Crystal, Symmetry, Method, Shear elastic modulus [GPa], Young's modulus E [GPa], Poisson's ratio (μ), D_calc [g/cc], Bulk modulus (K) [GPa], Universal anisotropy
Li3RhH4, Cmcm, r2SCAN meta-GGA, 26.3, 65.1, 0.24, 2.90, 41.6, 0.41